Computed values

r2SCAN meta-GGA predicts that the (110) surface of barium metatitanate (space group C2221) has an ionization potential of 4.41 eV.
r²SCAN+rVV10 gives the (001) surface of Cu2WTe4 (space group I-42m) an ionization potential of 4.78 eV.
r2SCAN meta-GGA predicts that the (01-12) surface of TlMo(PO4)3 (space group R-3) has an ionization potential of 7.90 eV.
r2SCAN meta-GGA predicts that the (011) surface of rubidium orthovanadate (space group Pnma) has an ionization potential of 3.98 eV.
r2SCAN meta-GGA gives the (010) surface of MgAlBO4 (space group Pnma) an ionization potential of 5.12 eV.
r2SCAN meta-GGA gives the (01-12) surface of diyttrium trisulfate (space group R-3c) an ionization potential of 8.10 eV.
r2SCAN meta-GGA gives the (10-2) surface of Fe2RuAl2Si3 (space group P-1) an ionization potential of 4.11 eV.
r2SCAN meta-GGA predicts that the (010) surface of Ba2ZnO3 (space group Imm2) has an ionization potential of 2.35 eV.
r2SCAN meta-GGA predicts that the (01-12) surface of Ba3W2O9 (space group R-3c) has an ionization potential of 6.32 eV.
r²SCAN+U predicts that the (100) surface of trimanganese bis(orthophosphate) (space group P21/c) has an ionization potential of 6.71 eV.
r²SCAN+rVV10 gives the (110) surface of rubidium astatide (space group Pm-3m) an ionization potential of 4.92 eV.
r2SCAN meta-GGA gives the (10-2) surface of Sc2TiO5 (space group P21/c) an ionization potential of 6.54 eV.
r2SCAN meta-GGA predicts that the (010) surface of Li2ZnSiS4 (space group Pc) has an ionization potential of 6.37 eV.
r2SCAN meta-GGA predicts that the (100) surface of La4Si4O13 (space group P-1) has an ionization potential of 6.07 eV.
r2SCAN meta-GGA predicts that the (100) surface of Tl2Hf2O5 (space group P-1) has an ionization potential of 5.04 eV.
r²SCAN+rVV10 gives the (011) surface of Ba2SnSe3F2 (space group Pnma) an ionization potential of 5.01 eV.
r2SCAN meta-GGA predicts that the (0001) surface of LiVO2 (space group P63/mmc) has an ionization potential of 1.42 eV.
r²SCAN+rVV10 predicts that the (11-20) surface of ZnBe3Te4 (space group R3m) has an ionization potential of 5.45 eV.
r2SCAN meta-GGA predicts that the (0001) surface of NaY2Al7C7 (space group P-6m2) has an ionization potential of 1.59 eV.
r2SCAN meta-GGA gives the (01-11) surface of actinium sesquioxide (space group P-3m1) an ionization potential of 4.63 eV.
r²SCAN+U gives the (0001) surface of MnHfO3 (space group R-3) an ionization potential of 4.91 eV.
r2SCAN meta-GGA predicts that the (10-14) surface of alpha-lithium metagallate has an ionization potential of 6.05 eV.
r²SCAN+rVV10 predicts that the (101) surface of Ba2PdH4 (space group Pnma) has an ionization potential of 2.95 eV.
r2SCAN meta-GGA predicts that the (211) surface of Hg2Ta2O7 pyrochlore has an ionization potential of 7.51 eV.
r2SCAN meta-GGA gives the (010) surface of M'-yttrium orthotantalate (space group P2/c) an ionization potential of 7.87 eV.
r²SCAN+rVV10 gives the (010) surface of AgZnGaTe3 (space group Cm) an ionization potential of 5.32 eV.
r2SCAN meta-GGA gives the (001) surface of W3TeS5 (space group C2/m) an ionization potential of 4.14 eV.
r2SCAN meta-GGA gives the (010) surface of Sr2CaONF (space group Imm2) an ionization potential of 2.25 eV.
r2SCAN meta-GGA gives the (210) surface of zinc-blende Ge0.5Si0.5 an ionization potential of 4.83 eV.
r²SCAN+U+rVV10 predicts that the (100) surface of copper(I) perrhenate (space group I-4) has an ionization potential of 7.15 eV.
r²SCAN+rVV10 gives the (010) surface of Sr3PbSe4 (space group Cmcm) an ionization potential of 4.79 eV.
r²SCAN+rVV10 predicts that the (11-20) surface of PtRuP8F24 (space group R3m) has an ionization potential of 6.21 eV.